Computed values

diffusion Monte Carlo on cohesion (with LDA's fixed nodes) predicts that antifluorite Rb$_2$O (Fm-3m) has a cohesive energy by diffusion Monte Carlo of 2.52 eV per atom. In the lab, Rb2O (Fm-3m) shows a cohesive energy of 743 kJ/mol (atomization energy of the solid, per formula unit).